At the HSE06 level, La on Zr's site next to La on Zr's site in monoclinic ZrO2 (P21/c) (charge -1, spin 1/2, about C1 symmetry, nucleus: La with 7 O at 2.21 to 2.54 Å, part of the defect, 2.54 Å from the atom with the most spin) (remark: this charge is never the stable one; the isotropic part lacks core polarization) shows a ¹³⁹La Fermi contact hyperfine coupling of 20.9 MHz and a b(¹³⁹La) (A∥ = a_iso + 2b) of 13.9 MHz.

According to PBEsol on HSE06 geometries, Y_La–Zr_La in hexagonal lanthana (P-3m1) (charge 0, spin 1/2, about Cs symmetry, nucleus: La with 7 O at 2.39 to 2.79 Å, 3.5 Å from the atom with the most spin, mean of 2 alike) (remark: this charge is never the stable one; the isotropic part lacks core polarization) has a ¹³⁹La Fermi contact hyperfine coupling of 3.99 MHz and a b(¹³⁹La) (A∥ = a_iso + 2b) of 4.12 MHz.

At the PBEsol on HSE06 geometries level, La on Al's site next to a vacancy of O in alpha-Al2O3 (R-3c) (charge +1, spin 1/2, about C1 symmetry, nucleus: La with 10 O at 2.15 to 3.00 Å, part of the defect, 2.99 Å from the atom with the most spin) (remark: the isotropic part lacks core polarization) shows a ¹³⁹La Fermi contact hyperfine coupling of 511 MHz and a b(¹³⁹La) (A∥ = a_iso + 2b) of 78.0 MHz.